{"compound": "monoclinic KRbNa2ZrS3Se", "space_group": "Cm, #8", "method": "DFT (LDA)", "remark": "doubtful: the cells may differ in a second way, such as a distortion that only some of them made, so their differences needn't come from the stated change", "volume [Å³ per atom]": 32.7}
{"compound": "triclinic AgSO4", "space_group": "P-1, #2", "system": "+3% biaxial strain in (010), no Poisson relaxation", "method": "PET-OMAD-S (machine-learned potential)", "lowest optical phonon at the zone centre (negative if imaginary) [cm⁻¹]": 60.04}
{"compound": "YAuCuIn", "space_group": "Imm2", "method": "HSE12s", "volume [Å³ per atom]": 19.8}
{"compound": "tetragonal LaNiAl3", "space_group": "I-4m2, #119", "method": "PBEsol+DMFT", "largest lasting moment of a d shell in the paramagnet [μB]": 0.093, "largest instantaneous moment of a d shell [μB]": 0.988, "mass enhancement of the quasiparticles": 1.160}